{"formula": "Cu7Ge", "sg": "Fm-3m", "xc": "BLYP", "remark": "doubtful", "density of states within about 0.4 eV of the Fermi energy [states/eV per atom]": 0.302}
{"formula": "iron monosilicide", "sg": "No. 221", "case": "(110) surface plane, slab thickness = 17.4 Å", "xc": "WC", "density of states within about 0.2 eV of the Fermi energy [states/eV per atom]": 0.310}
{"formula": "SrPt2CuGa", "sg": "I-4m2", "case": "(100) surface, 4.2 Å film", "xc": "PBEsol+SOC", "density of states within about 0.2 eV of the Fermi energy [states/eV per atom]": 0.450}
{"formula": "La4InCl5", "sg": "P-1", "xc": "hybrid DFT (HSE06)", "density of states within about 0.4 eV of the Fermi energy [states/eV per atom]": 0.358}
{"formula": "strontium zinc oxide", "sg": "No. 152", "case": "(101̄0) surface plane, slab thickness = 16.3 Å", "xc": "DFT (LDA)", "surface energy σ [J/m^2]": 1.36}
{"formula": "intermetallic IrRh₃", "case": "(111) thin film, ≈11-Å-thick layer", "xc": "DFT (r2SCAN)", "density of states within about 0.2 eV of the Fermi energy [states/eV per atom]": 1.402}
{"formula": "lead tetraborate", "sg": "No. 31", "case": "Ga substitutional on Pb, 1 out of 4", "xc": "DFT (r2SCAN)", "remark": "doubtful", "calculated maximum bandgap in the neighbourhood of the Fermi energy [eV]": 2.040}
{"formula": "ZrSnO₄ (zirconium tin oxide)", "sg": "No. 15", "case": "(001) surface plane, slab thickness = 7.6 Å", "xc": "DFT (LDA)", "calculated lowest direct band-gap energy E_dir [eV]": 2.412}
{"formula": "Hf2AuN", "sg": "P63/mmc", "case": "Sb substituting for Au, 1 in 8", "xc": "PET-OMAD-S (machine-learned potential)", "substitution energy E_sub [eV]": 0.10}
{"formula": "ordered Ta₀.₂₅Nb₀.₇₅Fe₃", "sg": "No. 229", "xc": "OFR2", "remark": "doubtful: it includes the strain energy of another functional's geometry", "formation energy referenced to the Pm3̄m phases of NbFe₃ and TaFe₃ [meV per atom]": 0.036}
{"formula": "Sr3TiO5", "sg": "I4/mcm", "case": "Na substituting for Sr (10-fold site), 1 in 12", "xc": "SevenNet-l3i5 (machine-learned potential)", "substitution energy E_sub [eV]": 3.16}
{"formula": "CaLaYAg", "sg": "P4mm", "case": "(110) surface, 7.7 Å film", "xc": "GAM", "work function φ [eV]": 2.81}
{"formula": "Ni4Cu3Al7", "sg": "Amm2", "case": "Zn substituting for Ni (site 3 of 4), 25% Zn", "xc": "DFT-PBEsol", "density of states within about 0.4 eV of the Fermi energy [states/eV per atom]": 0.302}
{"formula": "CaVCrB₆ (calcium vanadium chromium boride)", "sg": "No. 44", "xc": "DFT-PBEsol", "cell volume per atom [Å³/atom]": 9.3}
{"formula": "intermetallic YCoGa", "sg": "No. 189", "xc": "BLYP", "remark": "doubtful: it includes the strain energy of another functional's geometry", "ΔE_f [eV/atom]": -0.42}
{"formula": "Zr₂ScRhCu₂Al₃", "sg": "No. 38", "xc": "DFT-PBEsol", "ΔE_f [eV/atom]": -0.59}
{"formula": "intermetallic Ca₅Al₄", "sg": "No. 12", "case": "Si substitutional on Al (next to 1 Al), 1 out of 16", "xc": "PET-MAD-S 1.6 (machine-learned potential)", "substitution energy E_sub [eV]": -0.89}
{"formula": "L12 TaCo₃", "sg": "No. 221", "case": "Pd substitutional on Ta, 1 out of 8", "xc": "DFT-PBEsol", "unit-cell parameter a [Å]": 3.598, "⟨d⟩ from the doped site to its 12 NNs [Å]": 2.521, "ΔV/V (per-atom volumes) [%]": 0.737}
{"formula": "In₂Ga₁₃Al₉N₁₅P₉", "sg": "No. 157", "case": "far configuration", "xc": "DFT (r2SCAN)", "remark": "doubtful: the cells may differ in a second way, such as a distortion that only some of them made, so their differences needn't come from the stated change", "pair interaction energy E_int (negative values indicate attraction) [eV]": -1.279}
{"formula": "Zn₃Se₂Te", "sg": "No. 119", "xc": "DFT-PBEsol", "second-order elastic constant C13 [GPa]": 47.88, "second-order elastic constant C33 [GPa]": 80.61, "second-order elastic constant C44 [GPa]": 35.99, "polycrystalline Poisson's ratio ν (Hill average)": 0.304, "longitudinal sound velocity v_l (polycrystalline) [km s⁻¹]": 4.150, "polycrystalline shear wave velocity [km s⁻¹]": 2.204}
{"formula": "Ca3Sn", "sg": "P63/m", "case": "(10-10) surface, 12.4 Å film", "xc": "HSEsol", "remark": "doubtful: it includes the strain energy of another functional's geometry", "surface energy σ [J/m^2]": 0.70}
{"formula": "Ba₂AuP (barium gold phosphide)", "sg": "No. 160", "case": "(112̄0) surface plane, slab thickness = 9.1 Å", "xc": "HISS+SOC", "calculated lowest direct band-gap energy E_dir [eV]": 0.978}
{"formula": "La₂PdSi₃ (lanthanum palladium silicide)", "sg": "No. 191", "case": "neutral Pd-site vacancy, vs. pure elements, 24 atoms/cell", "xc": "PET-MAD-S 1.6 (machine-learned potential)", "defect formation energy [eV]": 1.98}
{"formula": "InGa₅Se₅S", "sg": "No. 8", "case": "nanosheet, 1-layer-thick film", "xc": "r²SCAN+D3(BJ)", "remark": "doubtful", "electron affinity [eV]": 3.60}
{"formula": "Co2ZrSi2", "sg": "I4/mmm", "case": "Zn substituting for Zr, 1 in 5", "xc": "AM05", "remark": "doubtful: it includes the strain energy of another functional's geometry", "substitution energy E_sub [eV]": 3.82}
{"formula": "TlFeS₂ (thallium iron sulfide)", "sg": "No. 12", "xc": "hybrid DFT (HSE06)", "remark": "not the ground state; doubtful", "density of states within about 0.2 eV of the Fermi energy [states/eV per atom]": 0.314}
{"formula": "Hf2RhAu3", "sg": "P4mm", "case": "neutral Au vacancy (next to 1 Au, 5 Hf and 4 Rh), 24-atom cell, from the pure elements", "xc": "DFT (r2SCAN)", "remark": "doubtful", "defect formation energy [eV]": 1.87}
{"formula": "intermetallic Ca₄Pt₂Pd", "sg": "No. 166", "xc": "DFT (LDA)", "density of states within about 0.2 eV of the Fermi energy [states/eV per atom]": 0.323}
{"formula": "palladium sulfide", "sg": "No. 194", "case": "(112̄0) surface plane, slab thickness = 10.8 Å", "xc": "DFT-PBEsol", "surface energy σ [J/m^2]": 0.61}
{"formula": "LaIrGe (lanthanum iridium germanide)", "sg": "No. 198", "xc": "DFT (r2SCAN)", "cell volume per atom [Å³/atom]": 23.0}
{"formula": "intermetallic Rb₄Al₂InGa₃", "sg": "No. 8", "xc": "PET-OMat-S (machine-learned potential)", "isotropic shear modulus μ (Hill approximation) [GPa]": 12.28, "Hill Young's modulus E_H [GPa]": 29.86, "maximum zone-centre vibrational frequency of the computational cell [cm⁻¹]": 342.1, "formation energy referenced to the Imm2 phases of Rb₄Al₅In and Rb₄InGa₅ [meV per atom]": -10.45, "polycrystalline Poisson's ratio ν (Hill average)": 0.215, "longitudinal sound velocity v_l (polycrystalline) [km s⁻¹]": 3.048}
{"formula": "rubidium tetrachlorochromate(II)", "sg": "No. 139", "case": "(100) surface plane, slab thickness = 7.4 Å", "xc": "SevenNet-0 (machine-learned potential)", "surface energy σ [J/m^2]": 0.20}